Computed values

According to optB88-vdW on rev-vdW-DF2 geometries, an ordered monolayer of the carboxylic acid C7H6O2 (R-COOH → RCOO* + ½ H2, R = phenyl) on uncoated θ-TaN(0001) whose outermost layer is Ta (packing density 3.84 molecules/nm², 2 per supercell) (remark: not checked against measurements; the uncoated surface has a lower, rebuilt form; a carboxylate has bent over, and binds through its carbon too; a ring has leant over, and binds through its carbons) has a reaction energy per molecule relative to the uncoated surface and gas-phase molecules (negative = favorable) of -3.74 eV.
At the BEEF-vdW on rev-vdW-DF2 geometries level, an ordered monolayer of the phosphonic acid C18H39O3P (R-PO(OH)2 → RPO3* + H2, R = octadecyl) on clean Au(111) (packing density 3.43 molecules/nm², 1 per supercell) (remark: not checked against measurements; without the herringbone reconstruction) shows a reaction energy per molecule relative to the uncoated surface and gas-phase molecules (negative = favorable) of 0.38 eV and a work function Φ of the uncoated substrate of 5.37 eV.
According to BEEF-vdW on rev-vdW-DF2 geometries, an ordered monolayer of the carboxylic acid C12H25NO2 (R-COOH → RCOO* + H*, R = 11-aminoundecyl, H* on a surface anion) on bare m-HfO₂(001) surface (packing density 3.79 molecules/nm², 1 per supercell) (remark: not checked against measurements; the surface may rebuild to a lower form; includes a rearrangement of the surface) has a reaction energy per molecule relative to the uncoated surface and gas-phase molecules (negative = favorable) of -2.52 eV.
According to optB88-vdW on rev-vdW-DF2 geometries, an ordered monolayer of the sulfonic acid C18H38O3S (R-SO3H → RSO3* + H*, R = octadecyl, H* on a surface anion) on adsorbate-free rutile-type TiO₂(110) (packing density 3.49 molecules/nm², 2 per supercell) (remark: not checked against measurements; sensitive to the slab's thickness) has a reaction energy per molecule relative to the uncoated surface and gas-phase molecules (negative = favorable) of -4.04 eV.
According to BEEF-vdW on rev-vdW-DF2 geometries, an ordered monolayer of the aminosilane C15H33NSi (O-H* + R-SiMe2(NMe2) → O-SiMe2R* + HNMe2, R = undec-10-enyl) on 4H-SiC(0001) surface with 1 ML OH (one per outermost Si atom) (packing density 3.05 molecules/nm², 1 per supercell) (remark: not checked against measurements; on the hexagonally stacked one of this polytype's two terraces; the reference surface relaxed to a lower form) has a reaction energy per molecule relative to the uncoated surface and gas-phase molecules (negative = favorable) of -0.50 eV.
At the r2SCAN+rVV10 on rev-vdW-DF2 geometries level, an ordered monolayer of the sulfonic acid C4H10O3S (R-SO3H → RSO3* + ½ H2, R = butyl) on bare Pt(111) (4.28 molecules per nm², 2 per cell) (remark: not checked against measurements; includes a rearrangement of the surface) shows a reaction energy per molecule relative to the uncoated surface and gas-phase molecules (negative = favorable) of -1.04 eV.
At the rev-vdW-DF2 level, an ordered monolayer of the sulfonic acid C12H26O3S (R-SO3H → RSO3* + H*, R = dodecyl, H* on a surface anion) on bare AlN(101̄0) surface (packing density 2.59 molecules/nm², 2 per supercell) (remark: not checked against measurements) shows a reaction energy per molecule relative to the uncoated surface and gas-phase molecules (negative = favorable) of -5.77 eV and an areal reaction energy ΔE/A (uncoated surface and gas as reference, ΔE < 0 favorable) of -14.9 eV/nm².
At the optB88-vdW on rev-vdW-DF2 geometries level, an ordered monolayer of the thiol C7H8S (R-SH → RS* + H*, R = benzyl, H* on a surface anion) on bare GaN(101̄0) surface (packing density 3.04 molecules/nm², 1 per supercell) (remark: not checked against measurements) shows a reaction energy per molecule relative to the uncoated surface and gas-phase molecules (negative = favorable) of -3.27 eV.
At the BEEF-vdW on rev-vdW-DF2 geometries level, an ordered monolayer of the carboxylic acid C5H10O2 (R-COOH → RCOO* + H*, R = butyl, H* on a surface anion) on bare m-ZrO₂(001) surface (packing density 3.73 molecules/nm², 1 per supercell) (remark: not checked against measurements; the surface may rebuild to a lower form; includes a rearrangement of the surface) shows a reaction energy per molecule relative to the uncoated surface and gas-phase molecules (negative = favorable) of -1.73 eV.
At the optB88-vdW on rev-vdW-DF2 geometries level, an ordered monolayer of the sulfonic acid C4H10O3S (R-SO3H → RSO3* + H*, R = butyl, H* on a surface anion) on bare MgO(100) surface (packing density 3.79 molecules/nm², 1 per supercell) (remark: not checked against measurements) shows a reaction energy per molecule relative to the uncoated surface and gas-phase molecules (negative = favorable) of -2.22 eV.
At the rev-vdW-DF2 level, an ordered monolayer of the phosphonic acid C6H6F9O3P (R-PO(OH)2 → RPO3H* + ½ H2, R = 1H,1H,2H,2H-perfluorohexyl) on clean Ag(111) (packing density 2.78 molecules/nm², 1 per supercell) (remark: not checked against measurements) shows a reaction energy per molecule relative to the uncoated surface and gas-phase molecules (negative = favorable) of -1.44 eV, an areal reaction energy ΔE/A (uncoated surface and gas as reference, ΔE < 0 favorable) of -4.0 eV/nm² and a work function Φ of the uncoated substrate of 4.77 eV.
According to r2SCAN+rVV10 on rev-vdW-DF2 geometries, an ordered monolayer of the silanetriol C18H40O3Si (O-H* + R-Si(OH)3 → O-Si(OH)2R* + H2O, R = octadecyl) on Si(111), with one OH on each top Si atom (packing density 3.91 molecules/nm², 2 per supercell) (remark: not checked against measurements; the silanes aren't cross-linked) has a reaction energy per molecule relative to the uncoated surface and gas-phase molecules (negative = favorable) of -2.24 eV.
At the r2SCAN+rVV10 on rev-vdW-DF2 geometries level, an ordered monolayer of the carboxylic acid C5H10O2 (R-COOH → RCOO* + ½ H2, R = butyl) on bare β-Mo₂N(001) (packing density 3.69 molecules/nm², 2 per supercell) (remark: not checked against measurements; r2SCAN+rVV10's magnetism here may be an artefact; the uncoated surface has a lower, rebuilt form) shows a reaction energy per molecule relative to the uncoated surface and gas-phase molecules (negative = favorable) of -2.93 eV.
According to optB88-vdW on rev-vdW-DF2 geometries, an ordered monolayer of the phosphonic acid C7H9O3P (R-PO(OH)2 → RPO3H* + ½ H2, R = benzyl) on clean Ni(111) (packing density 3.85 molecules/nm², 2 per supercell) (remark: not checked against measurements) has a reaction energy per molecule relative to the uncoated surface and gas-phase molecules (negative = favorable) of -2.11 eV.
According to r2SCAN+rVV10 on rev-vdW-DF2 geometries, an ordered monolayer of the sulfonic acid C18H38O3S (R-SO3H → RSO3* + H*, R = octadecyl, H* on a surface anion) on clean (11̄02) facet of α-phase Al₂O₃ (packing density 4.11 molecules/nm², 1 per supercell) (remark: not checked against measurements) has a reaction energy per molecule relative to the uncoated surface and gas-phase molecules (negative = favorable) of -5.16 eV.
At the BEEF-vdW on rev-vdW-DF2 geometries level, an ordered monolayer of the carboxylic acid C5H10O2 (R-COOH → RCOO* + ½ H2, R = butyl) on bare RuAl(110) (3.19 molecules per nm², 2 per cell) (remark: not checked against measurements; r2SCAN+rVV10's magnetism here may be an artefact) shows a reaction energy per molecule relative to the uncoated surface and gas-phase molecules (negative = favorable) of -1.34 eV and a work function Φ of the uncoated substrate of 4.91 eV.